First-principles data

Q: What does RPBE on r2SCAN+rVV10 geometries give for lone Ca adatom on a suspended 1H-MoS₂ sheet, one layer thick, where the three S columns around one ring are vacant (remark: not checked against measurements)?
A: The barrier to pass through the sheet from where it lands is 3.05 eV.

Task: estimate the rev-vdW-DF2 on r2SCAN+rVV10 geometries result for one rhenium atom on an unsupported 1H-MoSe₂ monolayer with two neighbouring columns of selenium removed (remark: not checked against measurements; the saddle is unconfirmed; leaving the opening costs more).
Answer: barrier to pass through the sheet from where it lands 0.63 eV

Task: estimate the rev-vdW-DF2 on r2SCAN+rVV10 geometries result for one Pb adatom on unsupported monolayer 1H-MoS₂ with both S sites of one vertical column occupied by O (remark: not checked against measurements; assumes that the spin changes freely).
Answer: barrier to pass through the sheet from where it lands 6.89 eV

Task: estimate the RPBE on r2SCAN+rVV10 geometries result for one Pb atom on free-standing monolayer h-BN with a 21.8° tilt boundary of pentagons and heptagons, with N-N bonds (remark: not checked against measurements).
Answer: barrier to pass through the sheet from where it lands (from above) 5.05 eV and barrier to pass through the sheet from where it lands (from below) 5.07 eV